Computed values

crystal & space group & system & functional & remark & result \\
\hline
NaScSi2O6 & C2/c, #15 & at T = 600 K & DFT-r2SCAN & - & κ_L,a 2.3 W/(m K); κ_L along b 2.3 W/(m K); LTC along the c-axis 4.0 W/(m K) \\
cubic RbNiF3 & - & at T = 300 K & r²SCAN+U & - & lattice thermal conductivity κ_L 4.7 W/(m K); k_L (no isotope scattering) 4.7 W/(m K); lattice thermal conductivity at a grain size of 100 nm 3.7 W/(m K); lattice contribution to the thermal diffusivity 1.7 mm²/s; C_V 2.73 MJ/(m³ K); heat-capacity-weighted phonon–phonon linewidth in per cent of frequency 2.6 \\
Ce3BeCrS7 & P63, #173 & at T = 300 K & DFT-r2SCAN & - & κ_L,a 1.9 W/(m K); κ_L along b 1.9 W/(m K); LTC along the c-axis 3.6 W/(m K) \\
MnScIrO6 & P-31c, #163 & at T = 300 K & r²SCAN+U & metallic, and in good metals electrons carry most of the heat; the lattice part leaves out scattering by electrons, so may be too high & lattice thermal conductivity κ_L 7.0 W/(m K); k_L (no isotope scattering) 7.0 W/(m K); lattice thermal conductivity at a grain size of 100 nm 5.1 W/(m K); lattice contribution to the thermal diffusivity 2.3 mm²/s; C_V 3.02 MJ/(m³ K); heat-capacity-weighted phonon–phonon linewidth in per cent of frequency 1.7 \\
CaZnGe2N4 & I-4, #82 & at T = 300 K & DFT-r2SCAN & - & κ_L,a 13 W/(m K); κ_L along b 13 W/(m K); LTC along the c-axis 12 W/(m K) \\
Ba2CoNbO6 & I4/mmm, #139 & at T = 600 K & r²SCAN+U & - & κ_L,a 2.3 W/(m K); κ_L along b 2.3 W/(m K); LTC along the c-axis 3.5 W/(m K) \\
Ba4GeP4 & P-43n, #218 & at T = 300 K & r²SCAN+rVV10 & - & lattice thermal conductivity κ_L 2.4 W/(m K); k_L (no isotope scattering) 2.4 W/(m K); lattice thermal conductivity at a grain size of 100 nm 1.3 W/(m K); lattice contribution to the thermal diffusivity 1.9 mm²/s; C_V 1.26 MJ/(m³ K); heat-capacity-weighted phonon–phonon linewidth in per cent of frequency 2.5 \\
Ba2OI2 & Ibam, #72 & at T = 600 K & r²SCAN+rVV10 & - & lattice thermal conductivity κ_L 0.55 W/(m K); k_L (no isotope scattering) 0.55 W/(m K); lattice thermal conductivity at a grain size of 100 nm 0.51 W/(m K); lattice contribution to the thermal diffusivity 0.48 mm²/s; C_V 1.15 MJ/(m³ K); heat-capacity-weighted phonon–phonon linewidth in per cent of frequency 8.0 \\
Ca2Ni3O8 & C2/m, #12 & at T = 300 K & r²SCAN+U & - & κ_L,a 15 W/(m K); κ_L along b 21 W/(m K); LTC along the c-axis 24 W/(m K) \\
MgRh2SnO6 & R3 & at 600 K & DFT-r2SCAN & - & lattice thermal conductivity κ_L 11 W/(m K); k_L (no isotope scattering) 11 W/(m K); lattice thermal conductivity at a grain size of 100 nm 6.4 W/(m K); lattice contribution to the thermal diffusivity 3.1 mm²/s; C_V 3.49 MJ/(m³ K); heat-capacity-weighted phonon–phonon linewidth in per cent of frequency 1.6 \\
Zn2SnO4 & P4122, #91 & at T = 600 K & DFT-r2SCAN & - & κ_L,a 4.6 W/(m K); κ_L along b 4.6 W/(m K); LTC along the c-axis 4.9 W/(m K) \\
M'-type GdTaO4 & - & at T = 600 K & DFT-r2SCAN & - & lattice thermal conductivity κ_L 3.7 W/(m K); k_L (no isotope scattering) 3.7 W/(m K); lattice thermal conductivity at a grain size of 100 nm 3.0 W/(m K); lattice contribution to the thermal diffusivity 1.2 mm²/s; C_V 3.03 MJ/(m³ K); heat-capacity-weighted phonon–phonon linewidth in per cent of frequency 4.0 \\
Na2MnGe2Se6 & I4/mcm, #140 & at T = 300 K & r²SCAN+rVV10 & - & lattice thermal conductivity κ_L 0.97 W/(m K); k_L (no isotope scattering) 0.99 W/(m K); lattice thermal conductivity at a grain size of 100 nm 0.79 W/(m K); lattice contribution to the thermal diffusivity 0.64 mm²/s; C_V 1.52 MJ/(m³ K); heat-capacity-weighted phonon–phonon linewidth in per cent of frequency 4.6 \\
CrTeS4 & P2/m, #10 & at T = 600 K & r²SCAN+rVV10 & - & κ_L,a 7.0 W/(m K); κ_L along b 9.5 W/(m K); LTC along the c-axis 1.1 W/(m K) \\
Sc7BCl12 & R3, #146 & at T = 600 K & DFT-r2SCAN & - & lattice thermal conductivity κ_L 1.1 W/(m K); k_L (no isotope scattering) 1.2 W/(m K); lattice thermal conductivity at a grain size of 100 nm 0.99 W/(m K); lattice contribution to the thermal diffusivity 0.63 mm²/s; C_V 1.83 MJ/(m³ K); heat-capacity-weighted phonon–phonon linewidth in per cent of frequency 4.0 \\
Gd3RuO7 & Cmc21, #36 & at T = 300 K & DFT-r2SCAN & - & κ_L,a 1.9 W/(m K); κ_L along b 1.5 W/(m K); LTC along the c-axis 3.2 W/(m K) \\
Ac2O3 & P-3m1, #164 & at T = 300 K & DFT-r2SCAN & - & κ_L,a 3.9 W/(m K); κ_L along b 3.9 W/(m K); LTC along the c-axis 3.5 W/(m K) \\
KNaGdNbO5 & P4/nmm, #129 & at T = 300 K & DFT-r2SCAN & - & lattice thermal conductivity κ_L 2.5 W/(m K); k_L (no isotope scattering) 2.5 W/(m K); lattice thermal conductivity at a grain size of 100 nm 2.0 W/(m K); lattice contribution to the thermal diffusivity 1.1 mm²/s; C_V 2.29 MJ/(m³ K); heat-capacity-weighted phonon–phonon linewidth in per cent of frequency 5.5 \\
In2SnS & I-42d, #122 & at T = 600 K & r²SCAN+rVV10 & - & κ_L,a 1.9 W/(m K); κ_L along b 1.9 W/(m K); LTC along the c-axis 1.8 W/(m K) \\
NaCa2IO6 & P21/c, #14 & at T = 300 K & DFT-r2SCAN & - & lattice thermal conductivity κ_L 2.6 W/(m K); k_L (no isotope scattering) 2.6 W/(m K); lattice thermal conductivity at a grain size of 100 nm 2.1 W/(m K); lattice contribution to the thermal diffusivity 1.0 mm²/s; C_V 2.51 MJ/(m³ K); heat-capacity-weighted phonon–phonon linewidth in per cent of frequency 3.2 \\
ordered Bi2Te2.5S0.5 & Cm, #8 & at T = 300 K & r²SCAN+rVV10 & - & κ_L,a 0.48 W/(m K); κ_L along b 1.4 W/(m K); LTC along the c-axis 1.3 W/(m K) \\
La2CoHfO6 & P21/c, #14 & at T = 600 K & r²SCAN+U & - & lattice thermal conductivity κ_L 2.1 W/(m K); k_L (no isotope scattering) 2.1 W/(m K); lattice thermal conductivity at a grain size of 100 nm 1.8 W/(m K); lattice contribution to the thermal diffusivity 0.72 mm²/s; C_V 2.96 MJ/(m³ K); heat-capacity-weighted phonon–phonon linewidth in per cent of frequency 6.4 \\
NiVO4 & C2/m & at 300 K & r²SCAN+U & - & κ_L,a 12 W/(m K); κ_L along b 13 W/(m K); LTC along the c-axis 6.5 W/(m K) \\
BiMnO3 & Pnma & at 300 K & r²SCAN+U & - & κ_L,a 1.9 W/(m K); κ_L along b 2.6 W/(m K); LTC along the c-axis 1.7 W/(m K) \\